Crystal	Case	Method	Result
TiSn3S7Se	neutral Se-on-S antisite defect (Se_{S}) (site 3 of 5) in a sheet, 36-atom supercell	r²SCAN	ionization potential 6.75 eV
wurtzite magnesium telluride	(10-10)-oriented surface, thickness t = 12.0 Å	GGA-PBE	electron affinity 3.40 eV